First-principles data

beta-NaBH<sub>4</sub>(001) [P4<sub>2</sub>/nmc, No. 137], 11.6 Å slab by PBEsol+D3(BJ) => theoretical band gap E<sub>g</sub> 5.7 eV
MoSSe, 2D form by DFT-PBEsol => lattice constant a 3.203 Å, ⟨d<sub>NN</sub>⟩ 2.435 Å, vertical height h between the lowest and highest atoms 3.225 Å, Mo–neighbour distance averaged over the 6 closest atoms 2.454 Å